Computed values

According to r²SCAN+rVV10, a free-standing (010) slab of polar orthorhombic (Pca21) Hf₀.₅Zr₀.₅O₂ with 6 cation layers (polar axis c, Hf and Zr in alternate planes, with 1 H2O taken up on each face per 27 Å² cell) (remark: not checked against measurements; sensitive to the arrangement of H) has a magnitude of the vacuum-level step across the film of 0.01 eV and a Δ(E_vac − E_VBM) relative to the bare film (bulk VBM, mean of the two faces) of -0.84 eV. According to LDA on r²SCAN+rVV10 geometries, a substrate-free HfO₂ film 6 cation layers thick, cut parallel to the (001) plane of the tetragonal P42/nmc crystal (indexed on a 3.6 × 3.6 × 5.2 Å cell, with 3 H2O taken up on each face per 25 Å² cell) (remark: not checked against measurements; the film left that phase as it relaxed, and what it became depends on the search; some molecules are loosely bound and turn easily; sensitive to the arrangement of H) has a magnitude of the vacuum-level step across the film of 0.04 eV. At the LDA on r²SCAN+rVV10 geometries level, a free-standing (100) slab of polar orthorhombic (Pca21) ZrO₂ with 6 cation layers (polar axis c, with 4 H2O taken up on each face per 26 Å² cell) (remark: not checked against measurements; some molecules are loosely bound and turn easily; sensitive to the arrangement of H) shows a magnitude of the vacuum-level step across the film of 1.66 eV. According to PBEsol on r²SCAN+rVV10 geometries, a free-standing (100) film of 6 cation layers cut from brookite (Pbca) TiO2 (indexed on a 9.2 × 5.4 × 5.1 Å cell, with 3 H2O taken up on each face per 28 Å² cell) (remark: not checked against measurements; some molecules are loosely bound and turn easily; sensitive to the arrangement of H) has a magnitude of the vacuum-level step across the film of 0.02 eV. According to PBEsol on r²SCAN+rVV10 geometries, the 6-cation-layer α-Al₂O₃(112̄0) slab (corundum, R3̄c) in vacuum (indexed on a 4.8 × 4.8 × 13.0 Å cell, with 1 NH3 taken up on each face per 36 Å² cell) (remark: not checked against measurements; sensitive to the arrangement of H) has a magnitude of the vacuum-level step across the film of 0.00 eV.